Task: estimate the ωB97M-V/SMD//B3LYP-D4 result for H₃PO₄-facilitated water attack on cluster-modeled SiO₂ (SiF₃-OSiF₃) with Si-O bond rupture in an aqueous medium (3 further explicit waters, etchant at 1 mol/L, associative path) (remark: this method missed its lab check).
Answer: E_el(product complex) − E_el(separated reactants) -43.5 kJ/mol

Q: What does r²SCAN-D4/SMD//B3LYP-D4 give for the aqueous oxidation of the Si-Si bond of SiH(OSiH3)(SiH3)-SiH3 (a cluster model of silicon's native oxide) by H2SO5 (3 further explicit waters, etchant at 1 mol/L, its parts already together, an alternative to the lowest path found, one-step oxidation) (remark: this method missed its lab check)?
A: The maximum Gibbs energy rise from the reactants or any minimum to a later transition state at 25 °C is 70.2 kJ/mol.

Task: estimate the r²SCAN+rVV10//rev-vdW-DF2 result for the reaction ScCp3* + H* → ScCp2* + CpH* on Sc/Si-terminated ScSi(010) (axes c < a < b) (remark: this method puts whole depositions too far uphill; an adsorbate's ring lies on the surface, and has nearly left its metal).
Answer: reaction energy E_rxn, non-interacting separate adsorbates -0.08 eV

Task: estimate the r²SCAN ΔSCF on HSE06 geometries result for a Ga atom (bonded to 2 O at 1.84 to 1.85 Å and 2 As at 2.42 to 2.46 Å; 1.9 Å from the defect's centre; 0.9 Å into the In0.5Ga0.5As from the interface) at an O vacancy (charge +2; at the interface) in a stack of Al₂O₃ on In₀.₅Ga₀.₅As(001) (cation-term.) (remark: atoms' shifts narrowly missed their lab check; one small model of the interface; the alloy is an ordered stand-in).
Answer: Ga 2p BE shift (reference: mean line position inside defect-free In₀.₅Ga₀.₅As) 0.02 eV

Task: estimate the r²SCAN on HSE06 geometries result for a Rh atom occupying a Ti lattice site in rutile titanium dioxide (charge +2, spin 3/2, about C2 symmetry, nucleus: Ti with 6 O at 1.80 to 2.19 Å, 3.07 Å from the atom with the most spin, mean of 2 alike) (remark: not checked against measurements; the ground state is unsure).
Answer: C_Q(⁴⁷Ti) 20.5 MHz

Task: estimate the optB88-vdW//rev-vdW-DF2 result for SiH3Cl adsorbed on Si-terminated IrSi(011) (axes b < a < c) precovered with 7.6 Si per nm² (1.57 nm² cell) (remark: the same calculation in rev-vdW-DF2 missed its lab check on clean surfaces; an adsorbed state may be short-lived).
Answer: adsorption energy penalty vs. the clean surface (positive = weaker binding) -0.02 eV

Task: estimate the PBE0-D3(BJ)/SMD//B3LYP-D4 result for Si-C bond rupture in the SiF₃-CH₂Cl model cluster by HF₂⁻(aq), representing a pristine or plasma-processed low-k film (3 further explicit waters, etchant at 1 mol/L, associative path) (remark: this method missed its lab check).
Answer: maximum Gibbs energy rise from the reactants or any minimum to a later transition state at 25 °C 92.0 kJ/mol and log10 of the per-bond transition state theory rate in s⁻¹ at 25 °C in 1 M etchant -3.3

Q: What does r2SCAN give for an Ir atom occupying a Ti lattice site in titanium silicon carbide [P6₃/mmc] (the lowest of the inequivalent sites) (remark: not checked against measurements)?
A: The heat of solution of iridium (references: bulk Ir and bulk Ti) is 2.24 eV.

Task: estimate the PBEsol result for anatase-type TiO₂ with Ti-site co-doping by 1 Be and 1 W per 16 formula units (lowest arrangement found, stress-free, space group P1, the ideal anatase cell's axes a ≤ b) (remark: not checked against measurements; includes local shifts around the defects).
Answer: site-averaged Ti polar displacement δ_a 0.008 angstrom, b component of the average Ti polar displacement 0.013 angstrom and mean Ti polar displacement ⟨u_c⟩ 0.010 angstrom

Task: estimate the rev-vdW-DF2 result for hydrogen loss from adsorbed SiH₃Br (SiH₃Br* → SiH₂Br* + H*) on the Mo/Si-terminated (110) slab of tetragonal MoSi₂ (remark: it probably has a faster way to split; the saddle is mainly another motion than the bond's breaking; further bonds break past the saddle).
Answer: stretched Si-H bond length in the TS geometry (bond breaking) 2.33 angstrom, magnitude of the TS imaginary frequency with the slab atoms held fixed 143 cm-1, net Bader charge on the adsorbate in the activated complex -0.64 e and zero-point energy correction to the forward activation energy -0.09 eV

Q: What does PBEsol give for a single W adatom on a single pseudomorphic layer of Ru on Mo(110) (remark: not checked against measurements; probably depends on the cell's size; the added element's arrangement is assumed)?
A: The activation energy for adatom hopping along the easiest direction is 0.709 eV and the adatom–substrate atom exchange barrier is 0.500 eV.

Task: estimate the HSE06 result for interstitial In near the interface of amorphous Al2O3 on amorphous InGaZn4O7 (4.6 Å into the amorphous Al2O3 from interface 1, bonded to 5 O at charge +3, bonded to 1 Al + 3 O at charge +1) (remark: one site in one model).
Answer: total spin magnetic moment (q = +3) 0.00 μ_B, In–O bond length, the shortest bond of the In atom, in charge state +3 2.051 angstrom and partial charge of the indium atom from intrinsic atomic orbitals, charge state +3 1.36 e

Q: What does HSE06 on r²SCAN+rVV10 geometries give for monoclinic (P21/c) Hf0.75Zr0.25O2 with Mg on 3.12% of the cation sites and compensating vacancies on 1.56% of the O sites (stress-free, one quasi-random Hf23Zr8MgO63 cell) (remark: not checked against measurements)?
A: The theoretical band gap (counting any defect levels) is 5.21 eV.

Q: What does HSE06 + transition-state theory with r²SCAN prefactors give for H at an interstitial site in amorphous In-Ga oxide (In:Ga = 1:5 at. ratio) (180-atom sample no. 2) (remark: a learned potential made the glass; the activation energy is too high, to judge by measurements)?
A: The trap-limited defect diffusivity at 100 °C as log10(D in cm²/s), E_F at the CBM, trapping in charge state -1 is -18.9, the trap-limited defect diffusivity at 200 °C as log10(D in cm²/s), E_F at the CBM, trapping in charge state -1 is -15.3, the trap-limited defect diffusivity at 300 °C as log10(D in cm²/s), E_F at the CBM, trapping in charge state -1 is -12.9 and the trap-limited defect diffusivity at 400 °C as log10(D in cm²/s), E_F at the CBM, trapping in charge state -1 is -11.2.

Q: What does harmonic transition-state theory on rev-vdW-DF2 give for the reaction CHCF* → CCF* + H* on Ir(100) (remark: this method missed its lab check on barriers)?
A: The log10(k_1/s⁻¹), forward step, T = 200 °C is 2.2, the log10(k_1/s⁻¹), forward step, T = 300 °C is 4.2, the log10(k_1/s⁻¹), forward step, T = 400 °C is 5.6, the 300 °C reverse rate constant per site at unit coverages, log10(k/s⁻¹) is 6.9 and the base-10 logarithm of the reactive sticking coefficient at 300 °C is 0.0.

Task: estimate the harmonic transition-state theory on optB88-vdW//rev-vdW-DF2 result for the reaction AlH2(iPr-amd)* → AlH2* + iPr-amd* on Al-terminated NiAl(100) (iPr-amd: N,N'-diisopropylacetamidinate) (remark: the same calculation in rev-vdW-DF2 missed its lab check on barriers; the barrier may be far too high, as the path may not begin at the reactant's lowest pose).
Answer: log10(k_1/s⁻¹), forward step, T = 200 °C 6.6, log10(k_1/s⁻¹), forward step, T = 300 °C 7.9, log10(k_1/s⁻¹), forward step, T = 400 °C 8.8, 300 °C reverse rate constant per site at unit coverages, log10(k/s⁻¹) 4.6 and base-10 logarithm of the reactive sticking coefficient at 300 °C 0.0

Q: What does RPBE on rescaled r²SCAN geometries give for a free-standing 0.42 nm thick (11-20) film of Pd2Al3 [P-3m1] (2 atomic layers, 300 K, current along [1-100]) (remark: not checked against measurements)?
A: The width-normalized ballistic conductance is 5.50 G₀/nm, the conductance per unit cross-section in the ballistic limit is 0.997 ×10¹⁵ S/m², the area-normalized ballistic conductance relative to bulk is 1.78 and the (σ/τ)/(σ/τ)_bulk at equal constant τ is 1.12.

Task: estimate the r2SCAN result for S replacing Co at the Σ11 (113)[11̄0] STGB in fluorite-structure CoSi₂ (one solute atom per 0.94 nm²) (remark: not checked against measurements; the solute relaxes over 1 Å off that site).
Answer: min E_seg vs. substitutional solute in bulk CoSi₂ (E_seg < 0: segregation favored) -0.77 eV

Task: estimate the PBEsol on r²SCAN geometries result for Cr diffusion via vacancies in dititanium nitride [P4₂/mnm] (on Ti's site, paired with a vacancy of Ti).
Answer: m_Cr at the TS 0 μ_B

Q: What does ωB97M-V/SMD//B3LYP-D4 give for the aqueous cleavage of the Cd-Se bond of Cd(OH)(H2O)2-SeH (a cluster model of CdSe) by acid hydrolysis with H3O⁺ (3 further explicit waters, etchant at 1 mol/L, hydrolysis) (remark: this method missed its lab check; includes the metal's uptake of water; the metal may hold too few waters)?
A: The electronic energy of the reactant complex relative to the isolated reactants is -129.0 kJ/mol and the E_el(product complex) − E_el(separated reactants) is -84.9 kJ/mol.

Task: estimate the r²SCAN + T-matrix and Boltzmann transport result for a Co atom occupying a Zn lattice site in indium gallium zinc oxide [R3m] (ordered model, charge +1, 4 unpaired electrons, no free-carrier scattering, 1e20 defects/cm³, 300 K, relaxation-time approximation) (remark: this method missed its lab check on dopants that give free carriers; the defect's scattering is probably a little low; leaves out scattering by the defect's spin or reorientation; the change in the bonds probably reaches beyond the atoms calculated; the real, disordered material conducts heat much less well).
Answer: frequency at which the cumulative κ_L reaches 50% of its total 1.7 THz and MFP at the 50% point of the phonon thermal conductivity accumulation function 190 nm

Q: What does HSE06 on r²SCAN geometries give for an In atom (bonded to 6 O; 3.62 Å from the defect) at an O vacancy (charge +2; the missing O was bonded to 2 In and 2 Zn; nearest metals Zn at 2.1 Å, In at 2.3 Å, Zn at 2.5 Å, In at 3.0 Å and In at 3.6 Å) in amorphous In-Zn oxide (In:Zn = 1:1) (remark: such values missed their lab check, which had only other elements; a learned potential made the glass; includes a lasting rearrangement of the glass)?
A: The quadrupole coupling constant C_Q of ¹¹⁵In is 231 MHz.

Task: estimate the r2SCAN result for a Lu–F defect pair (Lu_Hf–F_O) in monoclinic hafnia (on the O site with 3 Hf neighbours at a mean 2.08 Å, net spin 0 μB at charge 0 and 1 μB at charge -1) (remark: depends on the cell's size; one charge would lose its carrier to a band; from an extrapolated curve; such values missed their lab check).
Answer: reorganisation energy λ for q = -1, starting at the q = 0 equilibrium geometry 0.39 eV and Huang–Rhys factor for lattice relaxation after the charge-state change 0 → -1, evaluated in charge state -1 8.1

Q: What does RPBE//rev-vdW-DF2 give for Al(CH₃O)I* → Al(CH₃O)* + I* over the clean Al-terminated D023-ZrAl₃(110) surface?
A: The intrinsic activation energy of the surface step, from the adsorbed reactant is 0.51 eV.

Q: What does r2SCAN give for a N–N defect pair (N_O–N_O) in rhombohedral LAO (charge +2, C1 symmetry, atom: the other of the defect's two N, with 1 N, 1 Al and 2 La as neighbours)?
A: The highest local vibrational mode (LVM) frequency with only this atom allowed to move is 990 cm-1, the ν̃_E (intermediate-stiffness axis, all other atoms fixed) is 556 cm-1 and the Einstein-oscillator wavenumber ν̃_E for one atom vibrating along its axis of smallest force constant in an otherwise rigid lattice is 490 cm-1.

Task: estimate the HSE06 result for a N atom occupying a Te lattice site in Bi₃SbTe₆ [R3̄m] (an ordered alloy, on the 6c site with 3 Bi neighbours at a mean 3.07 Å, with the pure elements as reservoirs) (remark: a lower state may be missing; not checked against measurements).
Answer: defect formation energy with E_F halfway between the VBM and CBM 2.77 eV, q minimizing the formation energy E_f(q) at E_F = E_g/2 above the VBM -1 e and formation energy at the VBM for charge state -1 3.13 eV

Task: estimate the rev-vdW-DF2 result for the transition state for H diffusion into the stepped Ru(101̄5) surface (the most weakly bound atom of an adsorbed layer of 9.9 H atoms/nm² (10 per cell), with the others left on the surface, between its most stable site up to 2.15 Å deep and that 2.15 to 4.3 Å deep).
Answer: maximum host-atom displacement induced by all H atoms in the cell 0.14 angstrom and H-induced host strain energy (supercell total for all H atoms) 0.58 eV

Q: What does r2SCAN give for Pd on Al's site in PtAl2 [Fm-3m] (remark: not checked against measurements)?
A: The heat of solution of palladium (references: bulk Pd and bulk Al) is 1.07 eV.

Q: What does transition-state theory on r²SCAN+rVV10 give for the etch step CH3Cl(g) → CH3 (on 1 O) + Cl (on 1 Al) (CH3Cl breaking its C-Cl bond) on bare α-Al2O3(1-102) (1.22 nm² cell) (remark: not checked against measurements)?
A: The log10 of the reaction rate per free site in s⁻¹ from the gas phase at 1 Torr and 250 °C is -6.0, the log10 of the reaction rate per free site in s⁻¹ from the gas phase at 1 Torr and 600 °C is -2.7, the log10 of the rate constant in s⁻¹ for reaction from the adsorbed state at 25 °C is -13.8, the log10 of the rate constant in s⁻¹ for reaction from the adsorbed state at 250 °C is -2.5 and the log10 of the rate constant in s⁻¹ for reaction from the adsorbed state at 600 °C is 3.5.

Q: What does RPBE//rev-vdW-DF2 give for the reaction AlH3(N(CH3)3)* → AlH2(N(CH3)3)* + H* on Al-terminated RuAl(100) precovered with 3.1 (Cp) per nm² (1.61 nm² cell) (remark: the clean surface's cell may differ in width)?
A: The coverage-induced shift of the transition-state energy from its clean-surface value, both relative to the gas phase is 1.79 eV.

Task: estimate the ωB97X-D3(BJ) result for gaseous CoF(iPr-amd)⁻ (triplet, anion of: (N,N'-diisopropylacetamidinato)fluorocobalt).
Answer: interatomic distance d(Co-F) 1.842 angstrom, shortest center-to-ligand Co-N distance 1.955 angstrom, largest Co–N separation between centre and ligand 2.633 angstrom, minimum F-Co-N angle 131 °, max. bond angle F-Co-N 173 ° and N–Co–N angle 57 °

Q: What does harmonic transition-state theory on RPBE//rev-vdW-DF2 give for the reaction SiCl3N(CH3)2* → SiCl2N(CH3)2* + Cl* on Si/Ti-terminated Ti5Si3(0001) (remark: the program warned about an electronic state; the saddle is mainly another motion than the bond's breaking)?
A: The 300 °C reverse rate constant per site at unit coverages, log10(k/s⁻¹) is -17.5 and the base-10 logarithm of the reactive sticking coefficient at 300 °C is -10.1.